Computed values

r2SCAN+U gives Sr₃PbV₁₂O₃₂ (strontium lead vanadium oxide) [#12] (remark: the magnetic order is undecided) a magnetization M of 0.08 μB/atom.
DFT (LDA) gives rock-salt HfN [#225] a magnetization M of 0.00 μB/atom.
r2SCAN+rVV10 gives orthorhombic perovskite KNbO₃ a magnetization M of 0.00 μB/atom.
DFT-r2SCAN predicts that La5CuBi3 [P63/mcm] (remark: the magnetic order is undecided) has a magnetization M of 0.30 μB/atom.
r2SCANh predicts that Cu8Ga7SbO16 [C2/m] has a magnetization M of 0.00 μB/atom.
DFT-r2SCAN predicts that hexagonal Mn₅Si₃ [#193] has a magnetization M of 1.75 μB/atom.
r2SCAN+rVV10 predicts that ZrOsP [P-62m] has a magnetization M of 0.00 μB/atom.
DFT-r2SCAN gives Nb₅Pd₄P₄ (niobium palladium phosphide) [#87] a magnetization M of 0.00 μB/atom.